Calculated properties

Formula	Symmetry	Case	Functional	Size of the change of volume for each F atom added [Å³]
actinium scandium antimonide (AcScSb)	#139	element: F	r2SCAN+rVV10	4.0